Computed values

[RPBE] Cu (fcc) sigma-3 (112)[1-10] symmetric tilt grain boundary containing V, areal solute density 1/0.63 nm⁻² (remark: only its sign in r2SCAN was checked against measurements): Rice-Wang change in the work of separation per solute atom (negative if embrittling) (solute at its most stable site on either fracture surface) = 0.04 eV
[DFT-PBEsol] In impurity at the (10-13) symmetric tilt boundary with [1-210] tilt axis in hexagonal close-packed Ru, areal solute density 1/0.67 nm⁻² (remark: only its sign in r2SCAN was checked against measurements): Rice-Wang change in the work of separation per solute atom (negative if embrittling) (solute at its most stable site on either fracture surface) = -2.02 eV
[DFT-r2SCAN] zinc at the coherent Ir(111)//Ru(0001) interphase boundary, solute coverage 1 atom per 0.77 nm², 1:1 coincidence cell, 0° rotation, Ru strained 0.5% and 0.5% (remark: this method missed its lab check; an idealized interface, with no sites tried inside the Ru; the conductor would break within itself first): Rice-Wang change in the work of separation per solute atom (negative if embrittling) (solute on the Ir fracture surface) = -0.62 eV, change in the work of separation per area (solute on the Ir fracture surface) = -0.13 J/m²
[DFT-r2SCAN] C replacing Si at the coincidence interface between Si-terminated NiSi2(111) and Si-terminated 3C-SiC(111), one solute atom per 1.13 nm², with SiC strained 2.9% and 2.9% to fit a 9:13 surface-cell match at 13.9° rotation (remark: this method missed its lab check; an idealized interface, with no sites tried inside the SiC; the conductor would break within itself first): Rice-Wang change in the work of separation per solute atom (negative if embrittling) (solute on the NiSi2 fracture surface) = 1.46 eV, change in the work of separation per area (solute on the NiSi2 fracture surface) = 0.21 J/m²
[RPBE] copper at the Σ5 (001) twist grain boundary in face-centered cubic aluminum, areal solute density 1/0.80 nm⁻² (remark: only its sign in r2SCAN was checked against measurements): Rice-Wang change in the work of separation per solute atom (negative if embrittling) (solute left where the cleavage finds it) = 0.25 eV
[DFT-r2SCAN] Sb solute at the Σ13 (431)/[-111] symmetrical tilt grain boundary of bcc Mo, areal solute density 1/1.01 nm⁻² (remark: only its sign was checked against measurements): Rice-Wang change in the work of separation per solute atom (negative if embrittling) (solute at its most stable site on either fracture surface) = -2.56 eV, change in the work of separation per area (solute at its most stable site on either fracture surface) = -0.41 J/m²
[RPBE] Ru at the Rh(111)/N-terminated wurtzite AlN(000-1) coincidence interface, one solute atom per 0.75 nm², with AlN strained -0.1% and -0.1% to fit a 4:3 surface-cell match at 30° rotation (remark: the same calculation in r2SCAN missed its lab check; an idealized interface, with no sites tried inside the AlN; includes a transfer of charge that parted faces wouldn't have): Rice-Wang change in the work of separation per solute atom (negative if embrittling) (solute on the AlN fracture surface) = 0.31 eV
[DFT-r2SCAN] N at the Σ5 (210)[001] symmetric tilt grain boundary in fcc Au, one solute atom per 0.76 nm² (remark: only its sign was checked against measurements): Rice-Wang change in the work of separation per solute atom (negative if embrittling) (solute at its most stable site on either fracture surface) = -0.65 eV, change in the work of separation per area (solute at its most stable site on either fracture surface) = -0.14 J/m²
[DFT-r2SCAN] Ti substituting for Si at the Σ3 (112)[1-10] symmetric tilt grain boundary in fluorite CoSi2, one solute atom per 1.04 nm² (remark: not checked against measurements; the fracture surfaces are metastable): Rice-Wang change in the work of separation per solute atom (negative if embrittling) (solute at its most stable site on either fracture surface) = -0.44 eV, change in the work of separation per area (solute at its most stable site on either fracture surface) = -0.07 J/m², free-surface segregation energy from a substitutional site in bulk CoSi2 (negative if bound) (solute at its most stable site on either fracture surface) = -1.14 eV
[RPBE] fcc Ir Σ7 (321)[-111] symmetrical tilt boundary containing W, areal solute density 1/0.83 nm⁻² (remark: only its sign in r2SCAN was checked against measurements): Rice-Wang change in the work of separation per solute atom (negative if embrittling) (solute at its most stable site on either fracture surface) = -0.25 eV
[RPBE] Cu substituting for Ti at the Σ5 (210)[001] symmetric tilt grain boundary in rock-salt TiN, one solute atom per 0.80 nm² (remark: not checked against measurements): Rice-Wang change in the work of separation per solute atom (negative if embrittling) (solute left where the cleavage finds it) = -0.46 eV
[DFT-r2SCAN] P at the Σ5 (310)[001] symmetric tilt grain boundary in bcc W, one solute atom per 0.79 nm² (remark: only its sign was checked against measurements): Rice-Wang change in the work of separation per solute atom (negative if embrittling) (solute at its most stable site on either fracture surface) = -1.88 eV, change in the work of separation per area (solute at its most stable site on either fracture surface) = -0.38 J/m²
[DFT-r2SCAN] Ti at the coincidence interface of Mo(110) with Ti(0001), solute coverage 1 atom per 1.05 nm², 15:14 coincidence cell, 0.4° rotation, Ti strained 1.4% and -0.6% (remark: this method missed its lab check; an idealized interface, with no sites tried inside the Ti; the partner has distorted; a lower, rearranged form isn't counted; the host has moments that may be an artifact): Rice-Wang change in the work of separation per solute atom (negative if embrittling) (solute on the Ti fracture surface) = 1.36 eV, change in the work of separation per area (solute on the Ti fracture surface) = 0.21 J/m²
[RPBE] Mg at the Ru(0001)/N-terminated wurtzite AlN(000-1) coincidence interface, one solute atom per 0.76 nm², with AlN strained 0.5% and 0.5% to fit a 4:3 surface-cell match at 30° rotation (remark: the same calculation in r2SCAN missed its lab check; an idealized interface, with no sites tried inside the AlN; includes a transfer of charge that parted faces wouldn't have): Rice-Wang change in the work of separation per solute atom (negative if embrittling) (solute on the AlN fracture surface) = -2.49 eV
[DFT-PBEsol] Ag at the Mo(110)/Ru(0001) coincidence interface, solute coverage 1 atom per 1.05 nm², 15:16 coincidence cell, 24.7° rotation, Ru strained 3% and 0.9% (remark: the same calculation in r2SCAN missed its lab check; an idealized interface, with no sites tried inside the Ru): Rice-Wang change in the work of separation per solute atom (negative if embrittling) (solute on the Ru fracture surface) = -1.00 eV
[DFT-r2SCAN] Co_Si at the coincidence interface of tetragonal WSi2(110) with 3C-SiC(111) terminated by Si, one solute atom per 0.71 nm², with SiC strained -1.7% and -2.5% to fit a 4:9 surface-cell match at 0.2° rotation (remark: this method missed its lab check; an idealized interface, with no sites tried inside the SiC; may not be fully relaxed): Rice-Wang change in the work of separation per solute atom (negative if embrittling) (solute on the WSi2 fracture surface) = -0.22 eV, change in the work of separation per area (solute on the WSi2 fracture surface) = -0.05 J/m²
[DFT-PBEsol] interstitial N at the coincidence interface of B20 CoSi(001) with O-terminated α-quartz SiO2(0001), one solute atom per 1.54 nm², with SiO2 strained 2.9% and 1.8% to fit a 8:7 surface-cell match at 0° rotation (remark: the same calculation in r2SCAN missed its lab check; an idealized interface, with no sites tried inside the SiO2; the partner has distorted; the host has moments that may be an artifact; the interface was relaxed in a higher electronic state; the fracture surfaces are metastable; the conductor would break within itself first; the bare oxygen-rich face may have a lower form): Rice-Wang change in the work of separation per solute atom (negative if embrittling) (solute on the CoSi fracture surface) = -0.30 eV
[DFT-r2SCAN] Bi at the Cu(111)/Al-terminated wurtzite AlN(0001) coincidence interface, one solute atom per 0.72 nm², with AlN strained -2.2% and -2.2% to fit a 13:9 surface-cell match at 13.9° rotation (remark: this method missed its lab check; an idealized interface, with no sites tried inside the AlN; the conductor would break within itself first): Rice-Wang change in the work of separation per solute atom (negative if embrittling) (solute on the Cu fracture surface) = -1.88 eV, change in the work of separation per area (solute on the Cu fracture surface) = -0.42 J/m²
[RPBE] Mo at the coincidence interface of Rh(111) with Ta-terminated WC-type TaN(0001), one solute atom per 1.00 nm², matched at 16:13 surface cells, rotated by 13.9°, TaN strained by 1.5% and 1.5% (remark: the same calculation in r2SCAN missed its lab check; an idealized interface, with no sites tried inside the TaN; the conductor would break within itself first): Rice-Wang change in the work of separation per solute atom (negative if embrittling) (solute on the Rh fracture surface) = -0.44 eV
[DFT-PBEsol] In at the coincidence interface of Mo(110) with Ti-terminated TiN(111), one solute atom per 0.98 nm², matched at 14:13 surface cells, rotated by 0.8°, TiN strained by 0.2% and -2.7% (remark: the same calculation in r2SCAN missed its lab check; an idealized interface, with no sites tried inside the TiN): Rice-Wang change in the work of separation per solute atom (negative if embrittling) (solute on the TiN fracture surface) = -0.87 eV
[DFT-PBEsol] V at the Mo(110)/β-Si3N4(0001) coincidence interface, one solute atom per 1.05 nm², with Si3N4 strained 3.6% and 1.5% to fit a 15:2 surface-cell match at 19.5° rotation (remark: the same calculation in r2SCAN missed its lab check; an idealized interface, with no sites tried inside the Si3N4; the fracture surfaces are metastable): Rice-Wang change in the work of separation per solute atom (negative if embrittling) (solute on the Mo fracture surface) = 0.21 eV
[DFT-PBEsol] interstitial C at the Si-terminated CoSi2(111)–N-terminated WC-type TaN(0001) coincidence boundary, one solute atom per 0.86 nm², with TaN strained -2.2% and -2.2% to fit a 7:12 surface-cell match at 10.9° rotation (remark: the same calculation in r2SCAN missed its lab check; an idealized interface, with no sites tried inside the TaN; it's nearly two separate defects in one place; a lower structure may exist; the clean interface may be only metastable; a lower, rearranged form isn't counted; the conductor would break within itself first; the fracture surfaces are metastable): Rice-Wang change in the work of separation per solute atom (negative if embrittling) (solute on the CoSi2 fracture surface) = 1.31 eV
[DFT-r2SCAN] Ti occupying Mo sites at the coincidence-lattice interface of tetragonal MoSi2(110) against Ta-terminated TaN(0001) (WC structure), one solute atom per 0.71 nm², with TaN strained 2.8% and 2.5% to fit a 4:9 surface-cell match at 0.1° rotation (remark: this method missed its lab check; an idealized interface, with no sites tried inside the TaN; the host has moments that may be an artifact; the conductor would break within itself first): Rice-Wang change in the work of separation per solute atom (negative if embrittling) (solute on the MoSi2 fracture surface) = -0.44 eV, change in the work of separation per area (solute on the MoSi2 fracture surface) = -0.10 J/m²
[RPBE+D4] atomic zinc at the coherent boundary between (111)-oriented Cu and two-layer h-BN, one solute atom per 0.66 nm², with BN strained 0.7% and 0.7% to fit a 1:1 surface-cell match at 0° rotation (remark: the same calculation in r2SCAN missed its lab check; an idealized interface, with no sites tried inside the BN; includes a transfer of charge that parted faces wouldn't have): Rice-Wang change in the work of separation per solute atom (negative if embrittling) (solute on the BN fracture surface) = 1.50 eV
[RPBE] Mg at the Mo(110)/TaN(0001) coincidence interface with Ta-terminated WC-type TaN, one solute atom per 1.05 nm², with TaN strained 1.4% and -0.7% to fit a 15:14 surface-cell match at 0.4° rotation (remark: the same calculation in r2SCAN missed its lab check; an idealized interface, with no sites tried inside the TaN): Rice-Wang change in the work of separation per solute atom (negative if embrittling) (solute on the TaN fracture surface) = -1.42 eV
[DFT-PBEsol] interstitial F at the metastable form of the Σ5 (310)[001] symmetric tilt grain boundary in θ-CuAl2, areal solute density 1/0.91 nm⁻² (remark: not checked against measurements): Rice-Wang change in the work of separation per solute atom (negative if embrittling) (solute at its most stable site on either fracture surface) = -0.91 eV
[RPBE] In at the Σ5 (310)[001] symmetric tilt grain boundary in fcc Rh, one solute atom per 0.91 nm² (remark: only its sign in r2SCAN was checked against measurements): Rice-Wang change in the work of separation per solute atom (negative if embrittling) (solute at its most stable site on either fracture surface) = -0.92 eV
[RPBE+D4] tetragonal MoSi2(110)/graphene-bilayer coincidence interface with Al replacing Mo, a single solute atom per 0.71 nm², 4:13 in-plane cell ratio, misoriented by 13.9°, graphene strained 2.1%/1.8% (remark: the same calculation in r2SCAN missed its lab check; an idealized interface, with no sites tried inside the graphene): Rice-Wang change in the work of separation per solute atom (negative if embrittling) (solute on the MoSi2 fracture surface) = -0.24 eV
[DFT-PBEsol] Co at the Ir(111)/N-terminated wurtzite AlN(000-1) coincidence interface, one solute atom per 0.77 nm², with AlN strained 1% and 1% to fit a 4:3 surface-cell match at 30° rotation (remark: the same calculation in r2SCAN missed its lab check; an idealized interface, with no sites tried inside the AlN; the fracture surfaces are metastable; includes a transfer of charge that parted faces wouldn't have): Rice-Wang change in the work of separation per solute atom (negative if embrittling) (solute on the AlN fracture surface) = -0.38 eV
[RPBE] metastable Al-terminated θ-CuAl2(001)/N-terminated WC-type TaN(0001) coincidence interface with Si substituting for Al, one solute atom per 1.08 nm², with TaN strained 0.1% and -3.7% to fit a 3:15 surface-cell match at 15° rotation (remark: the same calculation in r2SCAN missed its lab check; an idealized interface, with no sites tried inside the TaN; the clean interface may be only metastable; a lower structure may exist; the fracture surfaces are metastable; a lower, rearranged form isn't counted; the conductor would break within itself first): Rice-Wang change in the work of separation per solute atom (negative if embrittling) (solute on the CuAl2 fracture surface) = -0.08 eV
[DFT-PBEsol] W substituting for Al at the coincidence interface of RuAl(110) with Si-terminated 3C-SiC(111), one solute atom per 1.64 nm², matched at 13:20 surface cells, rotated by 16.1°, SiC strained by 0.8% and -1.3% (remark: the same calculation in r2SCAN missed its lab check; an idealized interface, with no sites tried inside the SiC): Rice-Wang change in the work of separation per solute atom (negative if embrittling) (solute on the RuAl fracture surface) = -0.19 eV
[DFT-r2SCAN] Ni replacing Ti at the coherent interface between C54-TiSi2(001) and O-terminated α-quartz SiO2(0001), one solute per 0.59 nm² of interface, 1:1 surface-cell match, rotation angle 0.1°, SiO2 under -2.9% and -3.4% in-plane strain, a shortest, c longest (remark: this method missed its lab check; an idealized interface, with no sites tried inside the SiO2; the host has moments that may be an artifact; the conductor would break within itself first; the fracture surfaces are metastable; the bare oxygen-rich face may have a lower form): Rice-Wang change in the work of separation per solute atom (negative if embrittling) (solute on the TiSi2 fracture surface) = -1.40 eV, change in the work of separation per area (solute on the TiSi2 fracture surface) = -0.38 J/m²